formula; symmetry; functional; remark; spin polarisation of a current along its best direction [%]; largest altermagnetic splitting [eV]; mean altermagnetic splitting [eV]
GdBiO3; R-3; r2SCAN; not an altermagnet; 0.00; 0.00; 0.000
KBaCoH6; F-43m; r2SCAN; not an altermagnet; 0.00; 0.00; 0.000
LaMg2Ni9; R-3m; r2SCAN; not an altermagnet; 0.00; 0.00; 0.000
Cu5FeO8; F-43m; r²SCAN+U; not an altermagnet; 0.00; 0.00; 0.000
Mn2Sn3O8; P63mc; r2SCAN; not an altermagnet; 0.00; 0.00; 0.000
SnVO2; R-3m; r2SCAN; not an altermagnet; 0.00; 0.00; 0.000
Sc2Fe3Ga4; Fmmm; r2SCAN; not an altermagnet; 0.00; 0.00; 0.000
YCoC; P4_2/mmc; r2SCAN; not an altermagnet; 0.00; 0.00; 0.000
Y3Fe4Al2; P-1; r2SCAN; not an altermagnet; 0.00; 0.00; 0.000
Mn3Fe5; Cmmm; r2SCAN; not an altermagnet; 0.00; 0.00; 0.000
CaGd4O7; P-1; r2SCAN; not an altermagnet; 0.00; 0.00; 0.000
sarcopside-type Ni3(PO4)2; P21/c; r²SCAN+U; not an altermagnet; 0.00; 0.00; 0.000
WCo7; P-6m2; r2SCAN; not an altermagnet; 0.00; 0.00; 0.000
Ba4Nd4Cu4MnTi3O22; P4mm; r²SCAN+U; not an altermagnet; 0.00; 0.00; 0.000